Computed values

| crystal | space group | case | functional | remark | isotropic hyperfine coupling constant a_iso for ¹¹⁵In [MHz] | anisotropic ¹¹⁵In hyperfine interaction constant b (A∥ = a + 2b) [MHz] |
|---|---|---|---|---|---|---|
| bixbyite In2O3 | Ia-3 | Mg on In's site next to Zr on In's site, charge +1, spin 1/2, on the In site with 6 O at a mean 2.18 Å and the In site with 6 O at a mean 2.19 Å, about C1 symmetry, nucleus: In with 5 O at 2.09 to 2.19 Å, 2.58 Å from the atom with the most spin | PBEsol on HSE06 geometries | the isotropic part lacks core polarization | -124 | 1.28 |
| InGaZnO4 | P2/m | Li on Zn's site next to W on In's site, Ga and Zn ordered in rows, charge +1, spin 1/2, on the In site with 6 O at a mean 2.19 Å, about C1 symmetry, nucleus: In with 6 O at 2.14 to 2.26 Å, 3.34 Å from the atom with the most spin | r2SCAN on HSE06 geometries | sensitive to the k-mesh; the isotropic part lacks core polarization | 490 | 5.32 |
| zinc-blende indium monophosphide | - | Ga on the P site, charge +3, spin 1/2, about Cs symmetry, nucleus: In with 3 P at 2.51 to 2.56 Å and 1 Ga at 2.78 Å, 2.78 Å from the atom with the most spin, mean of 2 alike | DFT-HSE06 | this charge is never the stable one; the isotropic part lacks core polarization | 258 | 66.8 |